First-principles data

Q: What does DFT-r2SCAN give for Ca2 Ni3 Rh1 (R-3m, No. 166)?
A: The Bader partial charge averaged over Ca sites is 1.28 e, the Bader partial charge averaged over Ni sites is -0.51 e and the Bader partial charge averaged over Rh sites is -1.03 e.

Q: What does DFT-r2SCAN give for Fe2 Pd8 Sb1 (C2/m, No. 12)?
A: The Bader partial charge averaged over Fe sites is 0.81 e, the Bader partial charge averaged over Pd sites is -0.28 e and the Bader partial charge averaged over Sb sites is 0.61 e.

Task: estimate the DFT-r2SCAN result for Au5 In1 K3 (Imma, No. 74).
Answer: Bader partial charge averaged over K sites 0.77 e, Bader partial charge averaged over Au sites -0.48 e and Bader partial charge averaged over In sites 0.06 e

Task: estimate the r2SCAN+rVV10 result for TiNbSe4 (C2/m).
Answer: Bader partial charge averaged over Ti sites 1.66 e, Bader partial charge averaged over Nb sites 1.66 e and Bader partial charge averaged over Se sites -0.83 e

Task: estimate the DFT-r2SCAN result for Ga1 Mg1 Sc3 (Cmcm, No. 63).
Answer: Bader partial charge averaged over Mg sites 0.33 e and Bader partial charge averaged over Ga sites -2.87 e

Task: estimate the DFT-r2SCAN result for Ag5 Ba2 Mg12 (R-3m, No. 166).
Answer: Bader partial charge averaged over Ba sites 1.02 e, Bader partial charge averaged over Mg sites 0.94 e and Bader partial charge averaged over Ag sites -2.66 e

Task: estimate the DFT-r2SCAN result for Mn2 Rh1 Sc3 Si3 (Amm2, No. 38).
Answer: Bader partial charge averaged over Sc sites 1.55 e, Bader partial charge averaged over Mn sites 0.22 e, Bader partial charge averaged over Rh sites -1.23 e and Bader partial charge averaged over Si sites -1.28 e

Q: What does DFT-r2SCAN give for Mo1 Sb2 Se1 (P21/c, No. 14)?
A: The Bader partial charge averaged over Mo sites is 0.73 e, the Bader partial charge averaged over Sb sites is -0.06 e and the Bader partial charge averaged over Se sites is -0.62 e.

Task: estimate the r2SCAN+rVV10 result for C18H24I2 (P-1).
Answer: Bader partial charge averaged over C sites 0.00 e, Bader partial charge averaged over H sites 0.01 e and Bader partial charge averaged over I sites -0.11 e

Task: estimate the DFT-r2SCAN result for Ca2 O9 Pb1 Si3 (P-1, No. 2).
Answer: Bader partial charge averaged over Ca sites 1.65 e, Bader partial charge averaged over Pb sites 1.45 e, Bader partial charge averaged over Si sites 3.31 e and Bader partial charge averaged over O sites -1.63 e

Q: What does DFT-r2SCAN give for Ag1 Ga2 Y1 (Cmcm, No. 63)?
A: The Bader partial charge averaged over Y sites is 1.63 e, the Bader partial charge averaged over Ag sites is -0.77 e and the Bader partial charge averaged over Ga sites is -0.43 e.

Task: estimate the DFT-r2SCAN result for ordered BaGa2Sn0.5Ge1.5 (P-4m2, No. 115).
Answer: Bader partial charge averaged over Ba sites 1.27 e, Bader partial charge averaged over Ga sites -0.06 e, Bader partial charge averaged over Sn sites -0.34 e and Bader partial charge averaged over Ge sites -0.65 e

Task: estimate the DFT-r2SCAN result for Ba3 Pd7 Sn2 (R-3m, No. 166).
Answer: Bader partial charge averaged over Ba sites 1.21 e, Bader partial charge averaged over Pd sites -0.63 e and Bader partial charge averaged over Sn sites 0.38 e

Q: What does DFT-r2SCAN give for Ca1 In6 Ir6 (Immm, No. 71)?
A: The Bader partial charge averaged over Ca sites is 1.40 e, the Bader partial charge averaged over Ir sites is -0.85 e and the Bader partial charge averaged over In sites is 0.61 e.

Q: What does DFT-r2SCAN give for Gd1 O7 Sb1 Y2 (Cmcm, No. 63)?
A: The Bader partial charge averaged over Gd sites is 2.20 e, the Bader partial charge averaged over Y sites is 2.25 e, the Bader partial charge averaged over Sb sites is 3.08 e and the Bader partial charge averaged over O sites is -1.40 e.

Q: What does DFT-r2SCAN give for Al2 Fe6 Y3 (Im-3m, No. 229)?
A: The Bader partial charge averaged over Y sites is 1.40 e, the Bader partial charge averaged over Fe sites is -0.76 e and the Bader partial charge averaged over Al sites is 0.31 e.